According to ωB97M-V/SMD//B3LYP-D4, the third transition state in the aqueous cleavage of the Ti-N bond of Ti(OOH)(OH)2-NHTi(OH)3 (a cluster model of titanium nitride in peroxide) by HO2⁻ (keeping its O-O bond) (3 further explicit waters, etchant at 1 mol/L, a path on which the metal first binds the new group; at this point: Ti-O forms and H transfer) has a Ti-N WBO (bond to leaving group) of 0.52, a q_IAO(central Ti) of 1.38 e, a leaving-nitrogen IAO charge of -0.96 e and a Wiberg bond index (WBI) for the incipient Ti–O bond of 0.43. At the ωB97M-V/SMD//B3LYP-D4 level, the first intermediate in the aqueous cleavage of the Ti-N bond of Ti(OH)3-NHTi(OH)3 (a cluster model of the oxidised surface of a nitride of Ti) by H2O2 (keeping its O-O bond) (3 further explicit waters, etchant at 1 mol/L, a path on which the metal first binds the new group; at this point: with the bond whole and a new group other than water on the metal) shows a Ti-N WBO (bond to leaving group) of 0.45, a q_IAO(central Ti) of 1.46 e and a leaving-nitrogen IAO charge of -0.96 e. According to ωB97M-V/SMD//B3LYP-D4, the first transition state in the aqueous cleavage of the Ti-N bond of Ti(OOH)(OH)2-NHTi(OH)3 (a cluster model of titanium nitride in peroxide) by H2O2 (keeping its O-O bond) (3 further explicit waters, etchant at 1 mol/L, a path on which the metal first binds the new group; at this point: Ti-O forms) has a Ti-N WBO (bond to leaving group) of 0.54, a q_IAO(central Ti) of 1.48 e, a leaving-nitrogen IAO charge of -0.95 e and a Wiberg bond index (WBI) for the incipient Ti–O bond of 0.04. According to ωB97M-V/SMD//B3LYP-D4, the third transition state in the aqueous cleavage of the Ti-N bond of Ti(OH)3-NHTi(OH)3 (a cluster model of the oxidised surface of a nitride of Ti) by HF2⁻ (3 further explicit waters, etchant at 1 mol/L, a path on which the metal first binds the new group; at this point: Ti-N breaks) has a Ti-N WBO (bond to leaving group) of 0.06, a q_IAO(central Ti) of 1.50 e and a leaving-nitrogen IAO charge of -0.93 e. According to ωB97M-V/SMD//B3LYP-D4, the first intermediate in the aqueous cleavage of the Ti-N bond of Ti(OOH)(OH)2-NHTi(OH)3 (a cluster model of titanium nitride in peroxide) by HF2⁻ (3 further explicit waters, etchant at 1 mol/L, a path on which the metal first binds the new group; at this point: with the bond whole and a new group other than water on the metal) has a Ti-N WBO (bond to leaving group) of 0.42, a q_IAO(central Ti) of 1.40 e, a leaving-nitrogen IAO charge of -0.94 e and a Ti-F Wiberg bond order (new bond) of 0.57.